Calculated properties

Formula, Symmetry, System, Method, E_vac − E_CBM [eV], observed
HfO₂, #137, "(101) face, 11.9-Å-thick slab", GGA-PBEsol, 2.78, HfO2 (phase not stated): electron affinity 2.5 eV